{"compound": "Ag3CuSi2Te6", "space_group": "P-1, triclinic", "method": "AMSET without the carriers' screening of phonons (r2SCAN's bands fitted to HSE06's, with spin-orbit coupling)", "share of polar phonons in the pure crystal's scattering of holes at 300 K [%]": 93, "ratio of the best axis's peak power factor with holes at 300 K by AMSET to the worst axis's at that doping": 3.9, "peak power factor with holes at 300 K by AMSET along the best axis [μW/(cm K²)]": 7.2, "conductivity with 10¹⁹ holes per cm³ at 300 K by AMSET [S/cm]": 101, "mobility with 10¹⁹ holes per cm³ at 300 K by AMSET [cm²/(V s)]": 63}